- OSG (SiCOH) with one methyl group per three Si atoms (modeled as Si$_{30}$C$_{10}$O$_{55}$H$_{30}$), reaction Si-CH3 + CH3OH → Si-OCH3 + CH4 of one molecule with one Si-CH3 bond, attack on Si bonded to 3 O and 1 C, cleaving one 1.83 Å bond to C that carries 3 H and 1 Si, at 110°, 111° and 112° to that bond, site chosen for low product energy: PBE0-D3(BJ) on r2SCAN+rVV10 geometries (remark: the same calculation in r2SCAN+rVV10 missed its lab check on reaction energies; the glass is a bond-switching model) reaction energy (from the free gas and the empty glass, with the by-product removed to the gas, negative if favourable) -1.27 eV